| Formula | Theory | Result |
|---|---|---|
| In for Si in the film (site 10, with 5 Ti and 3 Si as neighbours) at a contact of amorphous Ti0.50Si0.50 on Si, wide sample 6 | r2SCAN (our DFT code, unrelaxed, k points: 3, spin orbit: False) | segregation energy E_seg from the bulk -0.33 eV; electron Schottky barrier shift ΔφBn 0.001 eV |
| phosphorus replacing silicon at site 2, surrounded by 1 Ti, 2 Ge and 2 Si, in an amorphous Ti0.50(Si,Ge)0.50 film contacting Si0.5Ge0.5 (sample 15) | r2SCAN (VASP, relaxed, k points: 4) | segregation energy E_seg from the bulk -0.64 eV; electron Schottky barrier shift ΔφBn -0.143 eV; volume change on adding the dopant 2.11 Å^3 |
| a Σ7(123) grain boundary in Rh with F in hole 1 | r2SCAN (VASP, on a learned potential's structure, cutoff ev: 450, mesh ang: 32, semicore: True) | segregation energy per defect -1.66 eV |
| Sb impurity occupying Si site 4 in the amorphous Ti0.50Si0.50 contact film on Si (sample 3, neighbouring atoms: 7 Ti and 3 Si) | r2SCAN (VASP, relaxed) | segregation energy E_seg from the bulk 0.62 eV; electron Schottky barrier shift ΔφBn 0.01 eV; volume change on adding the dopant 8.54 Å^3 |
| sulfur interstitial at site 1 (1 Ti, 3 Ge and 2 Si neighbours) in an amorphous Ti0.50(Si,Ge)0.50 contact layer on Si0.5Ge0.5 (sample 3) | r2SCAN (our DFT code, on VASP's structure, k points: 4) | segregation energy E_seg from the bulk -2.23 eV; electron Schottky barrier shift ΔφBn 0.102 eV |
| Al for Si in the film (site 4, with 6 Ti, 2 Ge and 2 Si as neighbours) at a contact of amorphous Ti0.62(Si,Ge)0.38 on Si0.5Ge0.5, sample 4 | HSE06+SOC | segregation energy E_seg from the bulk -0.38 eV; electron Schottky barrier shift ΔφBn -0.01 eV |
| B diffusion jump across site 25 along the 153° Si3+–O–Si4+ linkage in Si(001)/SiO2 interface model B with a net charge of +1 | HSE06 | E_mig 2.56 eV |
| Cu Σ3(112) grain boundary with S substituted at the loose site | r2SCAN (VASP, on a learned potential's structure, cutoff ev: 450, grain ang: 15, mesh ang: 32, relaxed ang: 10) | segregation energy per defect -0.31 eV |
| a Σ5(310) grain boundary in Mo with its roomy atom taken out | r2SCAN | segregation energy per defect -3.03 eV; excess volume Vex 0.255 angstrom |
| a Σ5(310) grain boundary in Cu with its roomy atom taken out, in a 2-fold cell | r2SCAN (CP2K, on a learned potential's structure, mesh ang: 28, transmission mesh ang: 130) | specific resistance AR 0.252 fΩ m² |
| Sb_Si at the a-Ti0.62(Si,Ge)0.38/Si0.5Ge0.5 contact (sample 2, plane 2, site 3, neighbors: 1 Ti, 2 Ge, 2 Si) | HSE06+SOC | segregation energy E_seg from the bulk -1.64 eV; electron Schottky barrier shift ΔφBn -0.015 eV |
| Al replacing Si in atomic plane 1 of the interface between amorphous Ti0.50Si0.50 and Si (site 5, coordinated to 2 Ti and 3 Si, wide sample 9) | HSE06+SOC | segregation energy E_seg from the bulk -1.54 eV; electron Schottky barrier shift ΔφBn 0.034 eV |
| oxygen on V(110) at -3% strain | PET-MAD (a learned potential) | adsorption energy E_ads of O at 1/4 monolayer -6.42 eV; differential O adsorption energy from 1/4 to 1/2 ML -5.48 eV; differential Ead of O (θ from 1/2 to 1 ML) -4.36 eV; O–surface stretching frequency at 1/4 ML 548 cm⁻¹ |
| O on Tc(0001) under -3% strain | HSE06 (our DFT code, free layers: 3, k points: 16, layers: 8) | adsorption energy E_ads of O at 1/4 monolayer -3.47 eV; work function change at 1/4 ML 0.35 eV |
| S substituting for Si in plane 2 (site 1, 4 Si neighbors) at the a-Ti0.33Si0.67/Si interface, sample 2 | HSE06+SOC | segregation energy E_seg from the bulk -2.11 eV; electron Schottky barrier shift ΔφBn -0.630 eV |
| substitutional B on Ge site 3 of plane 3, with 2 Ge and 2 Si nearest neighbors, in sample 1 of an amorphous Ti0.62(Si,Ge)0.38 contact to Si0.5Ge0.5 | HSE06+SOC | segregation energy E_seg from the bulk -0.42 eV; electron Schottky barrier shift ΔφBn 0.467 eV |
| Tc/Ir/Re(0001) surface (one Tc layer) with adsorbed oxygen | r2SCAN (VASP, free layers: 3, k points: 12, layers: 7) | adsorption energy E_ads of O at 1/4 monolayer -3.96 eV; work function change at 1/4 ML -0.22 eV |
| Se diffusion along Si⁴⁺–O–Al in a-SiO2 (Al on the Si⁴⁺ site, model A, bridge 1, ∠Si–O–Si = 119°) at ε = -2.1% and q = -1 | HSE06 | hop reaction energy (EFS − EIS) -0.430 eV |
| O on Re/Tc/Re(0001) (ε = +2%) | the mean of r2SCAN and BEEF-vdW | differential Ead of O (θ from 1/2 to 1 ML) -3.04 eV; energy of interchanging the first and second layers of the O-covered surface -0.21 eV/atom |
| O* on Tc_ML/Cu/Tc(0001) | r2SCAN (VASP, four layers) | adsorption energy E_ads of O at 1/4 monolayer -4.00 eV; work function change at 1/4 ML -0.09 eV |
| O on Ir/Tc/Ir(111) (ε = +2%) | r2SCAN (VASP, free layers: 2, k points: 12, layers: 4, spin orbit: True) | adsorption energy E_ads of O at 1/4 monolayer -1.81 eV; O–surface stretching frequency at 1/4 ML 489 cm⁻¹ |
| a (10-14) grain boundary in Ru, second form, with C in hole 2 | r2SCAN (CP2K, on a learned potential's structure, mesh ang: 40, transmission mesh ang: 220) | specific resistance AR 0.475 fΩ m² |
| GeH(NH2) insertion into H3Si-GeH3 | CCSD(T) at the basis limit | insertion TS energy relative to isolated reactants 67.82 kJ mol⁻¹; energy of reaction -94.05 kJ mol⁻¹ |
| C impurity occupying Si site 12 in the amorphous Ti0.50Si0.50 contact film on Si (sample 18, neighbouring atoms: 8 Ti and 1 Si) | HSE06 (VASP, unrelaxed) | segregation energy E_seg from the bulk 0.07 eV; electron Schottky barrier shift ΔφBn -0.013 eV |